First-principles data

Crystal  Symmetry  Case  Functional  Remark  Bulk modulus [GPa]  expt.
tetragonal CrGeO<sub>4</sub>  P-42<sub>1</sub>m  -  MACE-MPA-0 (machine-learned potential)  -  197  -
orthorhombic Zn<sub>3</sub>GeS<sub>2</sub>Se<sub>2</sub>  Cmmm  -  PBEsol  -  84  -
orthorhombic Zn<sub>2</sub>NiCoSc<sub>2</sub>  Pmna  -  PET-OMat-S (machine-learned potential)  -  111  -
MoAu2  Cmcm  -  EAM (force field)  -  152  -
P  P2/m  -  rVV10  -  33  P (black, Cmce): bulk modulus 30.4 GPa (298 K, isothermal)
triclinic Ga<sub>2</sub>AlZn<sub>3</sub>Hf  P1  -  PET-MAD-S 1.6 (machine-learned potential)  -  85  -
orthorhombic ordered Mg<sub>0.6</sub>Hg<sub>0.4</sub>Se<sub>0.4</sub>Te<sub>0.6</sub>  Imm2  -  MACE-MPA-0 (machine-learned potential)  -  35  -
rhombohedral ordered Cd<sub>0.4</sub>Zn<sub>0.6</sub>S<sub>0.6</sub>Se<sub>0.4</sub>  R3m  -  Stillinger-Weber (force field)  -  71  -
cubic HgMo<sub>3</sub>  Pm-3n  -  HISS  -  259  -
ZrAl6  Fm-3m  -  PET-MAD-S 1.6 (machine-learned potential)  -  80  -
tetragonal MgRb<sub>2</sub>Cl<sub>2</sub>Br<sub>2</sub>  I4/mmm  -  LDA  -  27  -
WCr10  C2/m  -  PET-OMat-S (machine-learned potential)  -  211  -
CaAuCdGe2  I-4m2  -  MACE-MPA-0 (machine-learned potential)  -  63  -
rhombohedral Sc<sub>7</sub>YN<sub>8</sub>  R-3m  -  SevenNet-0 (machine-learned potential)  -  184  -
CaLaNi4Ge4  P4/mmm  -  PBEsol  -  109  -
Ge2Mg2STe3  P4/mmm  -  SevenNet-0 (machine-learned potential)  -  51  -
hexagonal WNiAs<sub>2</sub>  P6<sub>3</sub>/mmc  in the NiWP<sub>2</sub> lattice  HSE06  -  319  -
orthorhombic SnCdK<sub>2</sub>  Cmcm  -  r2SCAN  -  15  -
orthorhombic PbMg<sub>3</sub>H<sub>2</sub>  Cmcm  -  SevenNet-l3i5 (machine-learned potential)  doubtful: it relaxed to a cell whose proportions differ from the given one's by over 8%  32  -
TaNbW2Co8  P3m1  -  r2SCAN  -  289  -
rhombohedral P<sub>4</sub>Te<sub>3</sub>  R-3m  -  PBEsol  doubtful: it relaxed to a cell whose proportions differ from the given one's by over 8%  66  -
orthorhombic Pd<sub>3</sub>Ta  Pmmn  -  PBEsol  -  236  -
trigonal Sn<sub>2</sub>NiAuCu  P3m1  -  HSE06  -  109  -
RbNiO6I  P312  -  PBEsol+U  -  59  -